We ran HSE06+D3 on Al<sub>4</sub>CdAs<sub>4</sub>Se (R3m, rhombohedral) and found that its theoretical band gap is 2.18 eV.
We ran HSE on MoSi<sub>15</sub>F<sub>64</sub> (P-43m, cubic) and found that its theoretical band gap is 4.12 eV.